First-principles data

[PBEsol on r2SCAN geometries] cubic SiC [F-43m], S_Si at the (111) extrinsic stacking fault, charge 0 (remark: not checked against measurements; a lower structure may be missing): segregation energy (on the site nearest the fault plane, negative if bound) = 0.133 eV, segregation energy (on the lowest site near the fault, negative if bound) = 0.106 eV
[r2SCAN meta-GGA] hexagonal Ru [P6₃/mmc], C_i at the I2 fault lying in the (0001) plane (remark: not checked against measurements): segregation energy (on the lowest site in the fault, negative if bound) = -1.716 eV